Calculations on TiFe2Co (space group F-43m) with r2SCAN yield a free-carrier plasma frequency of 4.16 eV, an RMS Fermi velocity of 4.36 ×10⁵ m/s, a ρ_0λ product of 14.1 ×10⁻¹⁶ Ω m² and a spin polarization of the current of 89 %.

With r2SCAN, we obtain for Mg₂Rh₄InSn (space group P4/mmm) a free-carrier plasma frequency of 4.45 eV, an RMS Fermi velocity of 7.89 ×10⁵ m/s, a ρ_0λ product of 23.2 ×10⁻¹⁶ Ω m², a minimum unscreened plasma frequency of 4.43 eV, a largest principal plasma frequency of 4.47 eV and a resistivity–mean free path product along the best axis of 23.2 ×10⁻¹⁶ Ω m².

With r2SCAN, we obtain for Cu₂AuAl₂ (space group C2/m) a free-carrier plasma frequency of 6.31 eV, an RMS Fermi velocity of 10.2 ×10⁵ m/s, a ρ_0λ product of 13.3 ×10⁻¹⁶ Ω m², a minimum unscreened plasma frequency of 5.22 eV, a largest principal plasma frequency of 7.24 eV and a resistivity–mean free path product along the best axis of 10.4 ×10⁻¹⁶ Ω m².

Calculations on YCu2Si2 (space group P4/nmm) with r2SCAN yield a free-carrier plasma frequency of 4.62 eV, an RMS Fermi velocity of 6.34 ×10⁵ m/s, a ρ_0λ product of 15.4 ×10⁻¹⁶ Ω m², a minimum unscreened plasma frequency of 4.17 eV, a largest principal plasma frequency of 4.82 eV and a resistivity–mean free path product along the best axis of 14.3 ×10⁻¹⁶ Ω m².

Calculations on V₃WCr₂ (space group P4/mmm) with r2SCAN yield a free-carrier plasma frequency of 5.21 eV, an RMS Fermi velocity of 4.15 ×10⁵ m/s, a ρ_0λ product of 8.08 ×10⁻¹⁶ Ω m², a minimum unscreened plasma frequency of 3.12 eV, a largest principal plasma frequency of 5.98 eV and a resistivity–mean free path product along the best axis of 6.16 ×10⁻¹⁶ Ω m².

With r2SCAN, we obtain for Ag₁₄ZnAl (space group Amm2) a free-carrier plasma frequency of 7.07 eV, an RMS Fermi velocity of 10.8 ×10⁵ m/s, a ρ_0λ product of 11.5 ×10⁻¹⁶ Ω m², a minimum unscreened plasma frequency of 6.75 eV, a largest principal plasma frequency of 7.35 eV and a resistivity–mean free path product along the best axis of 10.5 ×10⁻¹⁶ Ω m².

Calculations on Ag₂Ni₂AsO₆ (space group C2/m) with r2SCAN+U yield a free-carrier plasma frequency of 1.30 eV, an RMS Fermi velocity of 1.63 ×10⁵ m/s, a ρ_0λ product of 51.9 ×10⁻¹⁶ Ω m², a minimum unscreened plasma frequency of 1.04 eV, a largest principal plasma frequency of 1.59 eV and a resistivity–mean free path product along the best axis of 38.4 ×10⁻¹⁶ Ω m².

With r2SCAN, we obtain for Mg₃Rh₂P₂ (space group Pbcm) a free-carrier plasma frequency of 2.65 eV, an RMS Fermi velocity of 3.94 ×10⁵ m/s, a ρ_0λ product of 30.0 ×10⁻¹⁶ Ω m², a minimum unscreened plasma frequency of 2.10 eV, a largest principal plasma frequency of 3.23 eV and a resistivity–mean free path product along the best axis of 21.8 ×10⁻¹⁶ Ω m².